Simulation summary

| Crystal | Space group | Case | Functional | Remark | Result |
|---|---|---|---|---|---|
| a-In-Zn-O (cation ratio In:Zn = 2:1) | - | O atom (neighbours Zn at 2.16 Å (which has 5 O), In at 2.27 Å (6 O), In at 2.28 Å (5 O), In at 2.28 Å (5 O), In at 2.34 Å (5 O); 2.38 Å from the defect) at an O vacancy holding one H (charge +1; as H on metal; the missing O was bonded to 3 In; nearest metals In at 2.0 Å, In at 2.3 Å, In at 2.4 Å, In at 3.1 Å and In at 3.2 Å) | r2SCAN ΔSCF | not checked against measurements; a learned potential made the glass; the structure isn't a minimum in HSE06; without the cell's charged background, about 0.2 eV higher per unit of positive charge | ΔBE(O 1s) relative to the O mean in the defect-free film 0.35 eV |
| bare Ta(110) slab | - | O atom (in OH; bonded to H, and to 3 Ta of the surface; one of 2 alike) of reacted H2O2 (split into 2 × OH (on Ta)), coverage 0.81 per nm² | RPBE ΔSCF on r2SCAN+rVV10 geometries | not checked against measurements; other products may be lower | vacuum-referenced O 1s binding-energy shift ΔE_b (adsorbate-free work function φ added) from O attached to H and O in gaseous H2O2 -3.42 eV |
| bare Rh(111) | - | O atom (bonded to C and Ti) of intact adsorbed Ti(OMe)4, coverage 1.01 per nm² | RPBE ΔSCF on r2SCAN+rVV10 geometries | not checked against measurements | core-level O 1s binding-energy shift (relative to O bonded to C and Ti in gaseous Ti(OMe)4, after adding the adsorbate-free surface's work function) -1.06 eV |
| hydroxyl-terminated α-Al2O3(0001) at a bridging OH coverage of 15.3 nm⁻² | - | O atom (in a molecule with no bond to the surface; bonded to H and C; donating an H bond to O) of intact adsorbed tBuCOOH, coverage 0.73 per nm² | PBEsol ΔSCF on r2SCAN+rVV10 geometries | not checked against measurements | core-level O 1s binding-energy shift (relative to O bonded to H and C in gaseous tBuCOOH) -2.48 eV |
| a-HfO2/a-Al2O3 stack | - | O atom (bonded to 3 Al at 1.76 to 1.95 Å; 3.8 Å from the defect's centre; 5.6 Å into the amorphous Al2O3 from the interface) at interstitial H (charge +1; 4.9 Å into the amorphous Al2O3 from the interface) in a stack | HSE06 ΔSCF | atoms' shifts narrowly missed their lab check; one small model of the interface | O 1s chemical shift relative to the same atom in the absence of the defect 1.50 eV |
| monoclinic HfO2(001) on amorphous SiO2 | - | O atom (bonded to 2 Si at 1.70 to 1.71 Å and 1 Hf at 2.43 Å; 1.6 Å from the defect's centre; 0.5 Å into the amorphous SiO2 from the interface) at an O vacancy (charge +2; 0.6 Å into the amorphous SiO2 from the interface) in a stack | PBEsol ΔSCF on HSE06 geometries | atoms' shifts narrowly missed their lab check; one small model of the interface; atoms move off their sites; includes this model's interface dipole | O 1s CLS vs. the average BE in the defect-free m-HfO2 interior 2.99 eV; initial-state contribution to the O 1s core-level shift relative to the average line inside defect-free monoclinic HfO2 2.12 eV; total minus initial-state O 1s binding-energy shift, both referenced to the average inside monoclinic HfO2 without the defect 0.87 eV |
| a-In-Ga-O (cation ratio In:Ga = 1:5) | - | O atom (of a hydroxyl; neighbours Ga at 1.95 Å (which has 4 O), Ga at 2.24 Å (5 O), In at 2.24 Å (6 O); H at 0.995 Å; 0.99 Å from the defect) at interstitial H (charge +1; as a hydroxyl; nearest metals Ga at 2.4 Å, Ga at 2.5 Å, Ga at 2.6 Å, In at 2.8 Å and Ga at 2.8 Å) | r2SCAN ΔSCF | a learned potential made the glass; without the cell's charged background, about 0.2 eV higher per unit of positive charge | ΔBE(O 1s) relative to the O mean in the defect-free film 1.30 eV |
| model 2 of an amorphous SiO2 film on amorphous InGaZnO4 | - | O atom (bonded to 2 Zn at 1.88 Å and 1 In at 2.09 Å; 2.9 Å from the defect's centre; 1.2 Å into the amorphous InGaZnO4 from the interface) at an O vacancy with added H (charge +1; 0.1 Å into the amorphous SiO2 from the interface) in a stack | PBEsol ΔSCF on HSE06 geometries | atoms' shifts narrowly missed their lab check; one small model of the interface; includes a wider rearrangement of the stack | O 1s chemical shift relative to the same atom in the absence of the defect 0.23 eV; O 1s core-level shift in the initial-state approximation, with respect to the same atom in the absence of the defect 0.26 eV; final-state term of ΔE_B(O 1s) relative to the same atom in the defect-free model -0.03 eV |
| amorphous SiO2 with 2.1 OSiMe3 and 2.1 OH per nm² | - | O atom (in C3H6O2; bonded to C, and to Si of the surface) of reacted EtCOOH (turned into C4H9O2 (with CH3 from the slab, on Si)), coverage 0.69 per nm² | PBEsol ΔSCF on r2SCAN+rVV10 geometries | not checked against measurements; one small patch, and a learned potential made the glass; the surface is metastable, as it has a lower form; other products may be lower | gas-phase-referenced O 1s CLS (EtCOOH, O bonded to C) -1.53 eV |
| a-Ga-Zn-O (cation ratio Ga:Zn = 1:5) | - | O atom (neighbours Ga at 1.97 Å (which has 4 O), Zn at 1.98 Å (3 O), Zn at 1.99 Å (4 O), Zn at 2.09 Å (3 O); 2.62 Å from the defect) at an O vacancy holding one H (charge +1; as H on metal; the missing O was bonded to 1 Ga and 3 Zn; nearest metals Ga at 1.8 Å, Zn at 2.0 Å, Zn at 2.5 Å, Zn at 2.7 Å and Ga at 3.2 Å) | LAK ΔSCF on r2SCAN geometries | not checked against measurements; a learned potential made the glass; without the cell's charged background, about 0.2 eV higher per unit of positive charge | ΔBE(O 1s) relative to the O mean in the defect-free film 0.86 eV |
| cubic yttrium oxide | Ia-3 | F–Ge complex (F_O–Ge_Y), charge +2, on the Y site with 6 O at 2.25 to 2.33 Å, atom: O with 1 Ge at 1.80 Å and 3 Y at 2.41 to 2.46 Å, 1.8 Å from the defect | r2SCAN ΔSCF | such values missed their lab check | O 1s BE shift vs. pristine crystal 1.68 eV; initial-state term of ΔE_B(O 1s) (defective minus perfect crystal) 1.57 eV; ΔE_B(O 1s) due to final-state effects (vs. the pristine host) 0.11 eV |
| a-In-Ga-O (cation ratio In:Ga = 2:1) | - | O atom (of those within 4 Å) whose 1s level changes most at an O vacancy holding one H (charge +1) | HSE06 ΔSCF on r2SCAN geometries | not checked against measurements; a learned potential made the glass; without the cell's charged background, about 0.2 eV higher per unit of positive charge; some sites aren't minima in HSE06; some sites include a lasting rearrangement of the glass | O 1s XPS binding-energy shift from the element's mean in the defect-free film (24-site average) 0.15 eV; lowest O 1s core-level shift among 24 sites, relative to the mean O 1s binding energy of the defect-free film -0.63 eV; shift in O 1s core-electron binding energy (ΔCEBE) from the O average of the film without defects, maximum of 24 sites 0.69 eV; mean O 1s binding-energy shift of the 5 sites coordinated by 2 In and 1 Ga, referenced to the mean for O in the defect-free film -0.08 eV; mean O 1s binding-energy shift of the 3 sites coordinated by 2 In and 2 Ga, referenced to the mean for O in the defect-free film 0.37 eV; mean O 1s binding-energy shift of the 8 sites coordinated by 3 In and 1 Ga, referenced to the mean for O in the defect-free film 0.35 eV |
| hydroxylated bixbyite In2O3(111), with 3.4 bridging OH per nm² | - | O atom (in C5H7O2; bonded to C, and to In of the surface; one of 2 alike) of reacted acetylacetone (enol) (split into C5H7O2 (on In) and H (on O)), coverage 0.56 per nm² | HSE06 ΔSCF on r2SCAN+rVV10 geometries | not checked against measurements; other products may be lower | O 1s binding energy shift relative to O bonded to C in gas-phase acetylacetone -1.37 eV |
| low-density a-InGaZnO4 model with ρ = 4.75 g·cm⁻³ | - | O atom (of a hydroxyl; neighbours Ga at 1.88 Å (which has 4 O), In at 2.14 Å (4 O); H at 0.967 Å; 0.97 Å from the defect) at two interstitial H from a split H2 (charge 0; as one H on metal and a hydroxyl; the metals nearest to either H are Zn at 1.9 Å, In at 1.9 Å, Ga at 2.4 Å, In at 2.5 Å and Zn at 3.2 Å) | HSE06 ΔSCF on r2SCAN geometries | a learned potential made the glass | ΔBE(O 1s) relative to the O mean in the defect-free film 2.87 eV |
| β-Si3N4(0001) with 6.0 NH2 and 6.0 NH per nm² | - | O atom (in a molecule with no bond to the surface; bonded to H and C; accepting an H bond from N, donating an H bond to N) of intact adsorbed EtCOOH, coverage 0.67 per nm² | HSE06 ΔSCF on r2SCAN+rVV10 geometries | not checked against measurements | core-level O 1s binding-energy shift (relative to O bonded to H and C in gaseous EtCOOH) -3.34 eV |
| Al2O3 on Al0.25Ga0.75N(0001) | - | O atom (bonded to 2 Al at 1.82 to 1.84 Å and 1 Ga at 1.91 Å; 3.7 Å from the defect's centre; 0.9 Å into the amorphous Al2O3 from the interface at the Ga face (0001) of Al0.25Ga0.75N) at interstitial H (charge +1; 0.7 Å into the amorphous Al2O3 from the interface at the Ga face (0001) of Al0.25Ga0.75N) in a stack | HSE06 ΔSCF | atoms' shifts narrowly missed their lab check; one small model of the interface; the glass has partly ordered; a bond of the stack has broken | O 1s binding energy shift relative to the average inside the defect-free amorphous Al2O3 0.49 eV |
| HfO2/SiO2 on (001) Si0.75Ge0.25 coherently strained to silicon | - | O atom (bonded to 2 Si at 1.61 to 1.63 Å with an angle of 147°; 2.5 Å from the defect's centre; 1.0 Å into the amorphous SiO2 from the Si0.75Ge0.25/SiO2 interface at the channel's upper face) at an O vacancy with added F (charge +1; at the Si0.75Ge0.25/SiO2 interface at the channel's upper face) in a stack | r2SCAN ΔSCF on HSE06 geometries | atoms' shifts narrowly missed their lab check; one small model of the interface; the alloy is an ordered stand-in | O 1s binding energy shift with respect to the average peak position within the amorphous SiO2 on top of the channel without the defect 0.17 eV |
| monoclinic gallium oxide | - | C–Ti complex (C_O–Ti_Ga), charge +1, on the O site with 3 Ga at 1.84 to 1.94 Å and the Ga site with 6 O at 1.94 to 2.07 Å, atom: O with 2 Ga at 1.86 to 2.01 Å and 1 Ti at 1.90 Å, 1.9 Å from the defect | HSE06 ΔSCF on r2SCAN geometries | such values missed their lab check | O 1s binding energy shift with respect to the corresponding site in the pristine bulk 0.57 eV; ΔE_B(O 1s) relative to the perfect-crystal O site average 0.34 eV |
| HfO2 (monoclinic, (001) orientation) between TiN(111) electrode layers | - | added O atom (bonded to 1 Hf at 1.97 Å and 3 Ti at 2.01 to 2.09 Å; 0.9 Å outside the electrode's outer plane) at interstitial O (0.9 Å outside the electrode's outer plane) in a stack | PBEsol ΔSCF on r2SCAN geometries | atoms' shifts narrowly missed their lab check; one small model of the interface; the shift's zero is unsure by a few tenths of an eV | O 1s binding energy shift referenced to the average in defect-free monoclinic HfO2(001) at 3–5.5 Å from the metal -0.24 eV; initial-state O 1s binding-energy shift with respect to the mean peak position 3–5.5 Å from the metal in monoclinic HfO2(001) without the defect 0.02 eV; final-state binding-energy shift ΔE_final of O 1s w.r.t. the site average in pristine m-HfO2(001) at a distance of 3 to 5.5 Å from the metal -0.26 eV |
| In-Ga-Zn oxide (amorphous, 2:3:1 metal atomic ratio) | - | O atom (neighbours Ga at 1.86 Å (which has 4 O), Ga at 2.09 Å (6 O), In at 2.22 Å (5 O), In at 2.33 Å (5 O); 3.44 Å from the defect) at an O vacancy holding one H (charge -1; as H on metal; the missing O was bonded to 2 In and 2 Ga; nearest metals Ga at 1.8 Å, In at 2.4 Å, Ga at 2.5 Å, In at 3.1 Å and In at 3.3 Å) | LAK ΔSCF on r2SCAN geometries | not checked against measurements; a learned potential made the glass; it may ionize in a larger cell; metals trap two of the electrons, and in HSE06 such forms are almost never as stable as charge +1; without the cell's charged background, about 0.2 eV higher per unit of positive charge | ΔBE(O 1s) relative to the O mean in the defect-free film 0.09 eV |
| In-Ga-Zn oxide (amorphous, 2:1:2 metal atomic ratio) | - | O atom (of a hydroxyl; neighbours Zn at 2.03 Å (which has 5 O), Zn at 2.20 Å (4 O), In at 2.28 Å (5 O); H at 0.968 Å; 0.97 Å from the defect) at interstitial H (charge +1; as a hydroxyl; nearest metals Zn at 2.5 Å, Zn at 2.6 Å, In at 2.8 Å, In at 2.8 Å and In at 3.2 Å) | LAK ΔSCF on r2SCAN geometries | a learned potential made the glass; includes a lasting rearrangement of the glass; without the cell's charged background, about 0.2 eV higher per unit of positive charge | ΔBE(O 1s) relative to the O mean in the defect-free film 1.43 eV |
| clean m-HfO2(-111) | - | O atom (bonded to C, and to Hf of the surface) of intact adsorbed acetone, coverage 0.76 per nm² | HSE06 ΔSCF on r2SCAN+rVV10 geometries | not checked against measurements; a bond of the surface opens | core-level O 1s binding-energy shift (relative to O bonded to C in gaseous acetone) -2.00 eV |
| tetragonal SrTiO3 | I4/mcm | Au on Ti's site, charge -3, atom: O with 1 Ti at 1.86 Å, 1 Au at 1.98 Å and 2 Sr at 2.36 to 2.45 Å, 2.0 Å from the defect | r2SCAN ΔSCF | such values missed their lab check | O 1s binding energy shift with respect to the corresponding site in the pristine bulk 0.10 eV; ΔE_B(O 1s) relative to the perfect-crystal O site average 0.10 eV; initial-state contribution to the O 1s core-level shift relative to the same site in the perfect crystal 0.06 eV; final-state relaxation contribution to the O 1s BE shift from the perfect-lattice value at the same site 0.04 eV |
| amorphous HfO2 on single-layer WSe2 | - | O atom (bonded to 3 Hf at 1.96 to 2.24 Å; 1.9 Å from the defect's centre; 3.8 Å into the amorphous HfO2 from the interface) at an O vacancy (charge +2; 4.2 Å into the amorphous HfO2 from the interface) in a stack | r2SCAN ΔSCF on HSE06+D3(BJ) geometries | atoms' shifts narrowly missed their lab check; one small model of the interface; atoms move off their sites | O 1s chemical shift relative to the same atom in the absence of the defect 0.86 eV |